When TlSc2PuO8 [Cmmm, #65] is calculated with r2SCAN, the calculated minimum direct band gap is 1.46 eV and the calculated E_gap with SO coupling is 1.13 eV.

We ran HSE06 on GdAgO2 [P63/mmc, #194] and found that its calculated band gap Eg is 3.9 eV.